Simulation summary

Compound  System  Theory  Work function [eV]
MoTa7  (100) slab, film thickness ~9 Å, {110}-oriented with respect to the parent cubic axes, Mn in place of the outermost Mo  SG4  4.61